Task: estimate the DFT-r2SCAN result for Ta3Fe2Ru2 (I4/mmm, #139).
Answer: mass density 13.75 g/cm³, energy relative to the most stable decomposition products 40 meV per atom, cohesive energy per atom 6.78 eV per atom and DOS at the Fermi level 0.66 per eV per atom